Q: What does r²SCAN give for barium hexafluorohafnate (R-3m)?
A: The nearest neighbours (Hf–F) is 2.00 Å and the nearest neighbours (Ba–F) is 2.78 Å.

Task: estimate the r²SCAN result for the Ta-Rh-Pt compound TaRhPt3 (C2/c).
Answer: resistivity times mean free path along worst axis 16.6 ×10⁻¹⁶ Ω m²

Q: What does r²SCAN give for the Zr-Nb-Al compound Zr2NbAl2 (P4/mbm) (remark: metallic, and in good metals electrons carry most of the heat)?
A: The bulk over shear modulus is 1.59, the longitudinal sound speed is 6.18 km/s, the transverse sound speed is 3.61 km/s, the mean sound speed is 4.01 km/s, the Debye temperature is 443 K and the minimum lattice thermal conductivity is 1.0 W/(m K).

Q: What does r2SCAN+rVV10 shifted to the HSE06 gap give for the rubidium thallium samarium bromide RbTl2SmBr6 (R3) (remark: 4f levels left out)?
A: The onset of direct absorption at 1 per μm is 4.88 eV, the calculated onset above band gap is 0.16 eV, the onset of direct absorption at 10 per μm is 4.91 eV, the direct absorption at 589 nm is 0.00 per μm and the efficiency of an ideal solar cell 0.5 μm thick by direct absorption is 0.0 %.

Q: What does r2SCAN+U+rVV10 give for Tl2SrVCl6 (R-3)?
A: The mean electron effective mass is 0.77 electron masses.

Q: What does r²SCAN give for the Tm-Cu-Al compound TmCuAl (P-62m)?
A: The nearest neighbours (Cu–Al) is 2.56 Å and the nearest neighbours (Tm–Cu) is 2.87 Å.

Task: estimate the r²SCAN result for the sodium lithium yttrium antimonide NaLi2YSb2 (P-3m1).
Answer: calculated least direct gap 1.07 eV and calculated band gap with spin-orbit coupling 0.09 eV

Task: estimate the r²SCAN result for Rb3TeF8 (I-42m).
Answer: mean electron effective mass 8.30 electron masses

Task: estimate the r²SCAN result for the strontium platinum tin silicide Sr2Pt4SnSi3 (P-4m2).
Answer: electrons per atom (filled shells, Pt 5d) 9.1, band centre from the Fermi level (filled shells, Pt 5d) -3.94 eV, electrons per atom (filled shells, Sn 5s) 1.4, band centre from the Fermi level (filled shells, Sn 5s) -8.03 eV, electrons per atom (filled shells, Sn 5p) 2.8 and band centre from the Fermi level (filled shells, Sn 5p) -3.72 eV

Q: What does r²SCAN give for 57Fe Mössbauer spectroscopy of iron beryllium silicide FeBeSi (Fdd2)?
A: The isomer shift against α-iron (Fe) is 0.16 mm/s, the quadrupole splitting (Fe) is -0.65 mm/s, the field gradient Vzz (Fe) is -3.74 ×10²¹ V/m² and the field gradient's asymmetry (Fe) is 0.50.

Q: What does r²SCAN give for Nb4GaC2N (P-6m2)?
A: The resistivity times mean free path along worst axis is 22.9 ×10⁻¹⁶ Ω m².

Q: What does r2SCAN+rVV10 give for the mercury indium bromide Hg2InBr (Cmcm)?
A: The field gradient Vzz (In) is -4.82 ×10²¹ V/m², the field gradient's asymmetry (In) is 0.04, the quadrupole coupling size (In) is 90.0 MHz, the highest NQR line (In) is 15.0 MHz, the field gradient Vzz (Br) is 0.88 ×10²¹ V/m² and the field gradient's asymmetry (Br) is 0.68.

Task: estimate the r2SCAN+rVV10 result for Sc4SnSbTe2 (P2/m).
Answer: permittivity at 633 nm (ε1) 5.1 and permittivity at 633 nm (ε2) 12

Q: What does HSE give for TbB3O6 (C2/c) (remark: 4f levels left out)?
A: The calculated band gap is 7.5 eV.

Task: estimate the r2SCAN+rVV10 result for the lithium scandium telluride LiSc2Te3 (Immm).
Answer: reflectance (450 nm) 36 %, reflectance (550 nm) 30 %, reflectance (633 nm) 27 % and reflectance (650 nm) 26 %

Task: estimate the r2SCAN+rVV10 result for AgCuSn2Te4 (Fmm2).
Answer: elastic constant (C11) 51.1 GPa, elastic constant (C12) 27.6 GPa, elastic constant (C13) 20.1 GPa, elastic constant (C22) 99.7 GPa, elastic constant (C23) 40.8 GPa and elastic constant (C33) 24.1 GPa